DFT results

Within ωB97M-V without VV10//ωB97X-D3(BJ), gaseous WO(OMe) (name: methoxooxotungsten) (remark: not checked against measurements) is found to have an average static electronic dipole polarizability of 9.82 Å3.
HfI4 adsorbed on a full inhibitor layer of acetic acid (bound by AcOH + OH* → C2H3O2* + H2O; 3.4 per nm²), less one molecule per cell, on amorphous SiO2 with 4.1 OH per nm² (1.45 nm² cell) was studied in transition-state theory on optB88-vdW//r2SCAN+rVV10 (remark: not checked against measurements; one patch of a glass that a learned potential made; the slab has a lower form; with estimated vibrations), where its Arrhenius activation energy of molecular desorption at 250 °C equals 1.41 eV, its log10 of the rate coefficient for molecular desorption in s⁻¹ at 150 °C equals 1.4, its log10 of the rate coefficient for molecular desorption in s⁻¹ at 250 °C equals 4.6 and its log10 of the rate coefficient for molecular desorption in s⁻¹ at 350 °C equals 6.8.
Within rev-vdW-DF2, O adatom on Mo(110) already carrying 7.1 C atoms/nm² (1.12 nm² of surface per periodic cell) (remark: this method missed its lab check on clean surfaces; the surface itself rearranges; the layer rearranges into a lower form than its reference; the layer has a lower arrangement that the search missed; the search may have missed a lower arrangement of the layer; may include a further rebuilding of the surface) is found to have a formation energy (reference species: H₂O(g), H₂(g)) of -1.94 eV and a ΔΔE_ads vs. clean surface (positive = weaker binding) of -0.11 eV.
A surface Ti atom (bonded to 5 N, and to O of the adsorbate; 0.1 Å below the adsorbate-free surface's top heavy atom; one of 4 alike) beside intact adsorbed Mo(CO)6 on bare TiN(100) (coverage 0.86 per nm²) was studied in RPBE ΔSCF on r2SCAN+rVV10 geometries (remark: its lab check passed, but had no case like this), where its ΔBE(Ti 2p3/2) vs. the substrate peak equals 0.16 eV.
The reaction [C6H5S]* + Mo(CO)6 → [C6H5S]Mo(CO)5* + CO at a full inhibitor layer of benzenethiol (bound by PhSH + NH2* → C6H5S* + NH3; 3.4 per nm²) on amorphous Si3N4 with 4.3 NH2 and 4.3 NH per nm² (1.16 nm² cell) was studied in r2SCAN+rVV10 (remark: not checked against measurements; an unconfirmed saddle; its edge-sharing tetrahedra may be unusually reactive; one patch of a glass that a learned potential made; the slab has a lower form), where its TS energy relative to separated reactants equals 2.23 eV and its activation barrier from the adsorbed state equals 2.70 eV.
Within r2SCAN+rVV10, a Pca2_1 Hf₀.₅Zr₀.₅O₂ (111) slab in vacuum (5 cation layers) (clean slab, biaxial strain of +1.5%, polar axis along c, alternating Hf/Zr layers) (remark: not checked against measurements; includes the effect of the field from its faces' net charge) is found to have a surface excess energy per unit area, averaged over both sides and referenced to the equally strained crystal of 1.685 J m⁻² and a total energy minus that of the strain-free bulk P21/c structure of 547.2 meV per cation.
An H atom (neighbours Ga at 1.65 Å (which has 3 O), In at 2.05 Å (5 O); nearest O at 2.69 and 2.79 Å) at an O vacancy holding two H (charge +2; as one H on metal and a hydroxyl; the missing O was bonded to 1 In, 1 Ga and 2 Zn; nearest metals Ga at 1.8 Å, In at 2.1 Å, Zn at 2.4 Å, Zn at 2.5 Å and In at 3.5 Å) in amorphous InGaZnO₄ quenched at 270 K/ps was studied in LAK on r2SCAN geometries (remark: such values missed their lab check, which had only other elements; a learned potential made the glass), where its ²H quadrupole coupling constant C_Q equals 0.078 MHz and its asymmetry parameter of the nuclear quadrupole interaction equals 0.11.
Within r2SCAN meta-GGA, interstitial H in amorphous In-Ga-Zn oxide (In:Ga:Zn = 1:2:1) (charge -1, with H bonded to Zn at 1.65 Å, Ga at 1.81 Å, and 2.43 Å from the nearest O) (remark: a learned potential made the glass; this method's wavenumbers just missed their lab check) is found to have a largest harmonic wavenumber of the hydrogen vibrations of 1566 cm^-1 and a Bader charge of the hydrogen atom of -0.47 e.
Within PBE0-D3(BJ)/SMD//B3LYP-D4 with no outer waters, the aqueous conversion of [Fe(CH5N)(H2O)5]³⁺ (octahedral, sextet, ligand bound by 1 amine N) to [Fe(CH5N)(H2O)6]³⁺ (pentagonal bipyramidal, sextet, ligand bound by 1 amine N) (balanced by liquid water; ligand, in any protonation state: methylamine) (remark: not checked against measurements) is found to have a standard free energy change ΔG° at 25 °C of 43.6 kJ/mol.
MoOCl₃* on the Mo/N-terminated β-Mo₂N(001) surface was studied in rev-vdW-DF2 (remark: this method missed its lab check on binding energies), where its ΔG of adsorption at 200 °C and a pressure of 10 Pa, harmonic adsorbate model equals -4.05 eV, its ΔG of adsorption at 300 °C and a pressure of 10 Pa, harmonic adsorbate model equals -3.73 eV and its ΔG of adsorption at 400 °C and a pressure of 10 Pa, harmonic adsorbate model equals -3.41 eV.
an interstitially incorporated N₂ molecule in amorphous-phase Ga₂O₃ (adjacent to a void, where the charge 0 state is an N₂ molecule with no metal bound to either N, Fermi energy at the conduction band edge, relative to gaseous N₂) was studied in HISS (remark: a learned potential made the glass; not checked against measurements; without dispersion; one site in one model), where its formation energy in charge state 0 equals 1.57 eV.
the reaction CH2N* → CH2* + N* on Si-terminated tetragonal MoSi2(112) was studied in RPBE//rev-vdW-DF2 (remark: not checked against measurements; the surface itself rearranges), where its ΔE_rxn (species adsorbed separately) equals -0.47 eV.